Simulation summary

We ran DFT-r2SCAN on triclinic Ba8Sr7WO4(O2)14 (P1) and found that its density is 5.14 g/cm³, its energy above competing phases is 138 meV/atom and its cohesive energy is 4.72 eV/atom.